[HSE06@PBE] ZrSSe, 2D sheet (remark: doubtful): electron affinity χ = 4.71 eV
[WC] InSbSeTe2, sheet (remark: doubtful): electron affinity χ = 4.88 eV